monoclinic DyN3O9 [P2_1/c, No. 14] by HSE (remark: 4f levels left out) → theoretical energy band gap of an isolated layer 5.37 eV
monoclinic SrCaO4(10-2) slab [C2, No. 5], terminated by O over O and SrCa, from the bulk band edges by HSE → conduction band minimum below the vacuum level 0.6 eV
tetragonal Rh5CoMg2B2 [P4/mbm, No. 127], dilute P dopant by r²SCAN (remark: it replaces Co; with a chemical potential of -0.5 eV for the replaced atom) → impurity solution energy relative to its pure element -2.85 eV
Cd4Te3S [Pmn21], interstitial Te by HSE → double donor level (2+/+) above Ev 0.17 eV, double donor level (2+/+) below Ec 1.48 eV, donor level (+/0) above Ev 0.59 eV, donor level (+/0) below Ec 1.05 eV